Calculated properties

[MACE-MPA-0 (machine-learned potential)] (111)-oriented beta-cobalt surface, 16.0 Å film: γ_surf = 2.26 J/m2 [experimental value: Co (Fm-3m): mean surface energy = 1.95 J/m² (solid-vapour, near melting point)]
[GGA-PBE] (110)-oriented half-Heusler hafnium nickel tin surface, 6.5 Å film: γ_surf = 1.88 J/m2
[GGA-PBEsol] (11-20)-oriented PtNi surface [P-6m2], 6.7 Å film: γ_surf = 2.25 J/m2
[GGA-PBE] (11-20)-oriented Ta₂CS surface [R-3m], 11.3 Å film (remark: doubtful: it includes the strain energy of another functional's geometry): γ_surf = 2.05 J/m2
[optB86b-vdW] RuPdSi2 [P21], (001) surface, 9.4 Å film (remark: doubtful: it includes the strain energy of another functional's geometry): γ_surf = 2.04 J/m2
[rigid-ion Morse (force field)] (001)-oriented rutile titanium dioxide surface, 5.9 Å film (remark: doubtful): γ_surf = 1.66 J/m2 [experimental value: TiO2 (rutile, P42/mnm): mean surface energy = 2.2 J/m² (surface enthalpy)]
[DFT-LDA] rhombohedral Sb [R-3m], (0001) surface, 18.4 Å film: γ_surf = 0.33 J/m2
[GGA-PBEsol] (11-20)-oriented Ag₂BrI surface [R3m], 4.5 Å film: γ_surf = 0.11 J/m2